compound & space group & case & method & remark & result \\
\hline
SiI4 adsorbed on Si-terminated NbSi2(10-12) & - & - & optB88-vdW//rev-vdW-DF2 & the same calculation in rev-vdW-DF2 missed its lab check on binding energies; some starts fell apart, so it may be short-lived & harmonic-oscillator adsorption free energy at 10 Pa, 200 °C 0.32 eV; harmonic-oscillator adsorption free energy at 10 Pa, 300 °C 0.58 eV; harmonic-oscillator adsorption free energy at 10 Pa, 400 °C 0.84 eV \\
quartz (silicon(IV) oxide) & P3$_{2}$21 & (C$_\text{Si}$–Cu$_\text{i}$) defect complex, charge 0, spin 1/2, about C2 symmetry, nucleus: Cu with 2 O at 1.78 Å and 1 C at 1.91 Å, part of the defect and with the most spin & DD-PBE0 on HSE06 geometries & transition-metal guests' couplings missed their lab check; the orbital term is left out, and may be large & anisotropic part (A∥ − A$_{iso}$)/2 of the ⁶³Cu hyperfine interaction -280 MHz \\
C-alloyed polar Pca2₁ ZrO$_{2}$ with C on 3.12% of cation sites & - & fully relaxed at zero stress, one Zr$_{31}$CO$_{64}$ special quasirandom structure, uniform switching path that exchanges the polar and spacer layers & DFT (LDA) & not checked against measurements & activation barrier for ferroelectric switching 75.7 meV per formula unit; energy offset of the reversed-polarization state from the starting state, without dopant migration 64.9 meV per formula unit; ferroelectric polarization P$_{s}$ along c, half of the total reversal 2P_s 49.7 μC/cm² \\
gas-phase dissociation Sn(OtBu) → Sn + OtBu & - & - & ωB97M-V//ωB97X-D3(BJ) & not checked against measurements; an atom's spin-orbit lowering may be too small & 0 K bond dissociation energy 3.21 eV \\
o-Hf$_{0.5}$Zr$_{0.5}$O$_{2}$(100) on a-SiO$_{2}$ & - & O atom (bonded to 1 Zr at 1.94 Å and 1 Hf at 1.94 Å with an angle of 117°; 0.4 Å into the orthorhombic Hf0.5Zr0.5O2 from the interface) in a stack & hybrid DFT (HSE06) & one small model of the interface; the alloy is an ordered stand-in & IAO partial charge on O in the ground state -0.70 e \\
clean molybdenum (110) surface & - & inhibitor layer of acetylacetone (enol) (bound by Hacac → C5H7O2* + ½ H2), supercell area of 1.54 nm² & RPBE//r2SCAN+rVV10 & r2SCAN+rVV10 missed its lab check on layers' densities and losses; this form may be reached only by further steps & ΔE per molecule added, θ = 0 → 0.7 nm⁻² -1.15 eV; ΔE per molecule added, θ = 0.7 → 1.3 nm⁻² -1.10 eV; ΔE per molecule added, θ = 1.3 → 2 nm⁻² -0.92 eV; ΔE per molecule added, θ = 2 → 2.6 nm⁻² 0.03 eV; ΔE per molecule added, θ = 2.6 → 3.3 nm⁻² 1.23 eV; ΔE per molecule added, θ = 3.3 → 3.9 nm⁻² 1.95 eV \\
polar orthorhombic (Pca21) ZrO$_{2}$ with Ca on 3.12% of the cation sites and Ta on 6.25% of the cation sites & - & fully relaxed (zero stress), one Zr$_{29}$Ta$_{2}$CaO$_{64}$ SQS realization, single ferroelectric domain, Voigt axes 1 ∥ long lattice vector and 3 ∥ P counted from fluorite & DFT (r2SCAN) & not checked against measurements & stiffness matrix element C11 340 GPa; stiffness matrix element C22 378 GPa; stiffness matrix element C33 371 GPa; stiffness matrix element C23 123 GPa; stiffness matrix element C13 98 GPa; stiffness matrix element C12 130 GPa \\
clean copper (111) surface & - & reaction Ta(NMe2)5 → Ta(NMe2)4* + NMe2* (Ta(NMe2)5 = pentakis(dimethylamido)tantalum) at a full inhibitor layer of butanethiol (bound by BuSH → C4H9S* + ½ H2; 6.1 per nm²), 1.48 nm² slab cell, gas phase at 10 Pa & transition-state theory on rev-vdW-DF2//r2SCAN+rVV10 & not checked against measurements; a higher saddle may lie on the way; a surface atom is drawn up, over an unknown barrier; from a constrained structure, not a true saddle; with estimated vibrations & log10 of the first-order rate constant for reaction of the adsorbed species, in s⁻¹, at 250 °C -15.0 \\
F_O in amorphous In-Ga-Zn-O (In:Ga:Zn = 1:4:1) & - & E$_{F}$ = E$_{C}$, with ½F$_{2}$ and ½O$_{2}$ as reference states & hybrid DFT (HSE06) & a learned potential made the glass; not checked against measurements; some of its traps are shallow in r2SCAN, and may ionise in a larger cell & standard deviation of the defect formation energy across sites (q = -1) 0.29 eV \\
tricarbonyl(2,3-dimethylbutadiene)ruthenium adsorbed on diamond(100)-(2×1), with one H on each dimer atom & - & coverage 0.99 per nm², intact & ωB97M-V//r2SCAN+rVV10 & not checked against measurements & E$_{ads}$ (negative for stable adsorption) -0.65 eV \\
bare W(110) substrate & - & ordered monolayer of the thiol C12H26S (R-SH → RS* + ½ H2, R = dodecyl), surface density 3.54 molecules per nm², 1 in each cell & rev-vdW-DF2 & - & number of gauche dihedrals in the tail chains 0 per cell; average number of molecule–surface bonds 3 per molecule; average length of the bonds between the molecule's sulfur and surface tungsten 2.49 Å \\
Si$_{28}$B$_{6}$P$_{4}$O$_{75}$ glass (a borophosphosilicate with Si, B and P in the atomic proportions 14:3:2) & - & one CO molecule, most stable site in a single supercell, center 3.15 Å from the nearest unperturbed host atom, shortest guest–host distance d(C–B) = 2.90 Å, static & r2SCAN+rVV10 & the glass is a bond-switching model & net Bader charge on the molecule 0.00 e; internuclear distance of the molecule's bond 1.135 Å; greatest distance moved by any atom of the glass 0.07 Å; strain energy E$_{strain}$ of the host glass 0.01 eV \\
polar orthorhombic (Pca21) ZrO2 with Y on 6.25% of the cation sites, compensating vacancies on 1.56% of the O sites and uncompensated vacancies on 3.12% of the O sites & - & stress-free, one quasi-random Zr30Y2O61 cell, single domain, axis 1 the long one and 3 along the polarization as counted from fluorite & r2SCAN+rVV10 & - & clamped-ion contribution to the piezoelectric constant e33 0.60 C/m2; internal-strain part of the piezoelectric stress constant e33 -2.30 C/m2; clamped-ion component C33 of the elastic tensor 404 GPa \\
the gas-phase addition MoOCl3 + HCl → Mo(OH)Cl4 & - & - & transition-state theory with Eckart tunneling on ωB97M-V//ωB97X-D3(BJ) & not checked against measurements; may be far slower at low pressure & log₁₀ of the rate coefficient in cm³ molecule⁻¹ s⁻¹ at 100 °C in the high-pressure limit -21.8; log₁₀ of the rate coefficient in cm³ molecule⁻¹ s⁻¹ at 200 °C in the high-pressure limit -20.2; log₁₀ of the rate coefficient in cm³ molecule⁻¹ s⁻¹ at 300 °C in the high-pressure limit -19.0; log₁₀ of the rate coefficient in cm³ molecule⁻¹ s⁻¹ at 400 °C in the high-pressure limit -18.2 \\
the aqueous cleavage of the Si-Si bond of SiH2-SiH2 in the ring SiH2(SiH2)5 (a cluster model of amorphous silicon) by OH⁻ & - & 3 further explicit waters, etchant at 1 mol/L, associative path & r2SCAN-D4/SMD//B3LYP-D4 & this method missed its lab check & activation free energy at 25 °C (largest rise from the reactants or any earlier minimum) 53.0 kJ mol⁻¹; log₁₀(k$_{TST}$/s⁻¹) per bond (25 °C, [etchant] = 1 M) 3.5 \\
CH3NCH2 adsorbed on Si-terminated CoSi2(111) & - & - & optB88-vdW//rev-vdW-DF2 & the same calculation in rev-vdW-DF2 missed its lab check on binding energies & harmonic-oscillator adsorption free energy at 10 Pa, 200 °C -0.06 eV; harmonic-oscillator adsorption free energy at 10 Pa, 300 °C 0.22 eV; harmonic-oscillator adsorption free energy at 10 Pa, 400 °C 0.50 eV \\
amorphous Al$_{2}$O$_{3}$ with 7.2 OH per 100 Å² of surface & - & reaction O-H* + AlMe2(OiPr) → O-AlMe2* + iPrOH (AlMe2(OiPr) = isopropoxodimethylaluminium) at a full inhibitor layer of acetylacetone (enol) (bound by Hacac + OH* → C5H7O2* + H2O; 3.6 per nm²), less one molecule per cell,, supercell area of 1.11 nm² & r2SCAN+rVV10 & not checked against measurements; from a constrained structure, not a true saddle; one patch of a glass that a learned potential made; the slab has a lower form & apparent activation energy relative to the separated reactants -0.96 eV; barrier height measured from the adsorbed state 0.52 eV; ΔE$_{TS}$, inhibited minus uninhibited surface, each at its best site 1.46 eV \\
m-zirconium(IV) oxide & - & Sn$_\text{Zr}$, lowest-energy configuration for each charge state & DFT (r2SCAN) & not checked against measurements & lowest principal elastic dipole moment at charge -2 and E$_{F}$ = E$_{v}$ (positive sign: defect expands the lattice) 12.4 eV; elastic dipole tensor, middle principal component, q = -2, E$_{F}$ at VBM, positive if the defect expands the lattice 15.5 eV; highest principal component of the elastic dipole tensor, P$_{max}$ (charge state -2, Fermi level at the valence band maximum, positive for expansion of the host) 23.6 eV \\
Cl atom elimination from GaCl$_{2}$(NC$_{4}$H$_{8}$) upon gas-phase electron capture to leave the GaCl(NC$_{4}$H$_{8}$)⁻ anion & - & ligand: pyrrolidino & B2GP-PLYP-D3(BJ)//ωB97X-D3(BJ) & not checked against measurements & thermodynamic energy threshold E$_{thr}$ at 0 K 2.01 eV \\
zinc monoselenide & - & As$_\text{i}$ & r2SCAN with HSE06 band edges & a lower state may be missing; a charge may not be stable; the host's gap may be too narrow & (+/2+) defect level above the top of the valence band 0.34 eV; (+/2+) defect level below the bottom of the conduction band 2.08 eV; (0/+) defect level above the top of the valence band 1.44 eV; (0/+) defect level below the bottom of the conduction band 0.98 eV; (−/0) defect level above the top of the valence band 1.64 eV; (−/0) defect level below the bottom of the conduction band 0.78 eV \\
4H-carborundum & - & Sn$_\text{C}$, 4H polytype, hexagonal C site, neutral charge state, orientationally averaged & PBEsol (partly with r2SCAN force constants) + T-matrix and Boltzmann transport & the same calculation in r2SCAN missed its lab check; rough, as it's largely extrapolated to long waves; from a small supercell, whose images affect the defect strongly & lattice thermal conductivity at 300 K for a defect concentration of 1 × 10²¹ cm⁻³ 43.7 W/m-K \\
gallium monoarsenide & - & P$_\text{Ga}$, zero net charge & DFT (r2SCAN) & - & d(P–As) for the 4 closest As atoms 2.52 Å; P–As stretching force constant for the 4 nearest As neighbors 2.8 eV/Å² \\
atomic O adsorbed on GaN(10-10), with one F on each top Ga and one H on each top N & - & adsorbate loading of 1.01 per nm² & rev-vdW-DF2//r2SCAN+rVV10 & not checked against measurements; a bond of the surface opens & E$_{ads}$ (negative for stable adsorption) -2.48 eV; adsorption energy E$_{ads}$, with ½ E(O$_{2}$) as the adsorbate reference 0.60 eV \\
alpha-germanium(II) selenide & Pnma & N$_\text{Se}$ & DD-RSH-CAM & not converged with the cell's size; a charge may not be stable; this method missed its lab check on levels & E$_{ZPL}$ (electron capture, initial charge 0) 1.12 eV; Franck–Condon relaxation energy on electron trapping by the 0 charge state 0.33 eV; avg. phonon energy (e⁻ capture at q = 0) 33 meV; Huang–Rhys factor S (lower bound, electron capture, q = 0) 9.9; classical activation energy for non-radiative electron capture by a centre of charge 0 0.48 eV; PL peak position for radiative electron capture by the 0 charge state 0.79 eV \\
amorphous Ga-Zn oxide (Ga:Zn = 5:1) & - & O atom (neighbours Ga at 1.86 Å (which has 4 O), Zn at 1.94 Å (4 O), Ga at 2.03 Å (4 O); 2.26 Å from the defect) at an O vacancy holding two H (charge +1; as one H on metal and a hydroxyl; the missing O was bonded to 3 Ga; nearest metals Ga at 1.8 Å, Ga at 1.9 Å, Ga at 2.3 Å, Zn at 2.8 Å and Ga at 3.0 Å) & HSE06 on r2SCAN geometries & a learned potential made the glass; this form is never the stable one in HSE06 & l = 0 component of the spin population in the atom's PAW augmentation sphere 0.010 electrons; p-projected spin density integrated over the atomic PAW sphere 0.065 electrons \\
BH$_{2}$N(C(CH$_{3}$)(NCH$_{3}$))(CH$_{3}$)* → Me-amd* + BH$_{2}$* on the Ir(111) surface & - & Me-amd: N,N'-dimethylacetamidinate & harmonic transition-state theory on rev-vdW-DF2 & this method missed its lab check on barriers; a bond is so stretched that an adsorbate may be little more than its pieces; only an estimate, as no saddle converged; further bonds break past the saddle & base-10 logarithm of the forward reaction rate constant in s⁻¹ at 200 °C 5.5; base-10 logarithm of the forward reaction rate constant in s⁻¹ at 300 °C 7.0; base-10 logarithm of the forward reaction rate constant in s⁻¹ at 400 °C 8.0 \\
2-atom Bi cluster on bare NiSi(010), in the setting Pnma, whose b is the shortest axis & - & lowest-energy motif found, surface reactions not excluded & RPBE & the same calculation in r2SCAN+rVV10 missed its lab check; may include a change of the surface itself; it reacts with the surface, and a lower structure may well be missing; the thin slab distorts; the surface is metastable, as it has a lower form & average adatom–adatom binding energy per atom of the cluster, isolated-adatom reference (positive = attractive) -0.01 eV; average energy per atom needed to remove all atoms of the cluster from the surface to vacuum as free atoms 2.93 eV \\
reaction Al(N(CH3)2)(Cp)* → Al(Cp)* + N(CH3)2* on Al-terminated Al3Ti(110) & - & - & harmonic transition-state theory on r2SCAN+rVV10//rev-vdW-DF2 & the same calculation in rev-vdW-DF2 missed its lab check on barriers & base-10 logarithm of the forward reaction rate constant in s⁻¹ at 200 °C 3.3; base-10 logarithm of the forward reaction rate constant in s⁻¹ at 300 °C 5.1; base-10 logarithm of the forward reaction rate constant in s⁻¹ at 400 °C 6.4; 300 °C reverse rate constant per site at unit coverages, log10(k/s⁻¹) 5.9 \\
amorphous form of InGaZnO$_{4}$ & - & O atom (neighbours Ga at 1.94 Å (which has 3 O), Zn at 1.94 Å (5 O), In at 2.18 Å (6 O), In at 2.20 Å (6 O); 3.75 Å from the defect) at an O vacancy holding one H (charge -1; as H on metal; the missing O was bonded to 1 In, 2 Ga and 1 Zn; nearest metals Ga at 2.0 Å, Zn at 2.0 Å, Ga at 2.2 Å, In at 2.4 Å and Zn at 3.3 Å) & DFT (r2SCAN) & not checked against measurements; a learned potential made the glass; it may ionize in a larger cell; metals trap two of the electrons, and in HSE06 such forms are almost never as stable as charge +1; without the cell's charged background, about 0.2 eV higher per unit of positive charge; with the core hole its sign may differ & O 1s binding energy shift without final-state effects, relative to the O average in the defect-free film 0.02 eV; O 1s binding energy shift in the initial-state approximation, relative to the same atom without the defect -0.61 eV \\
wurtzite ZnO & P63mc & F on O's site, in its lowest form at each charge & hybrid DFT (HSE06) & not checked against measurements & lowest principal elastic dipole moment at charge +1 and E$_{F}$ = E$_{v}$ (positive sign: defect expands the lattice) 4.5 eV; elastic dipole tensor, middle principal component, q = +1, E$_{F}$ at VBM, positive if the defect expands the lattice 5.9 eV; highest principal component of the elastic dipole tensor, P$_{max}$ (charge state +1, Fermi level at the valence band maximum, positive for expansion of the host) 5.9 eV \\
gas-phase TaF$_{2}$(NH$_{2}$) fragmenting into TaF(NH$_{2}$) and atomic fluorine & - & - & PBE0-D3(BJ)//ωB97X-D3(BJ) & not checked against measurements; a ground state's spin is unsure & 0 K bond dissociation energy 6.42 eV \\
copper dialuminide & I4/mcm & chlorine diffusing interstitially, along the fastest direction [001], p(Cl$_{2}$) = 1 bar, assuming a dilute solution and no compound formation & RPBE + harmonic transition-state theory on rescaled r2SCAN geometries and vibrations & not checked against measurements & log10 P (permeability in atoms/m/s, T = 100 °C) -11.9; log10 P (permeability in atoms/m/s, T = 400 °C) 1.3; log10 P (permeability in atoms/m/s, T = 800 °C) 7.4 \\